Computed values

crystal & space group & method & bulk modulus [GPa] \\
\hline
ZnRh2Ti & P4/mmm & PET-MAD-S 1.6 (machine-learned potential) & 175 \\